First-principles data

## ordered Ta0.75Nb0.25S2, two-dimensional (2D) nanosheet
LDA results
remark: doubtful: it includes the strain energy of another functional's geometry
enthalpy of mixing from the two-dimensional end members TaS2 and NbS2 of the same structure type: -1.652 meV per atom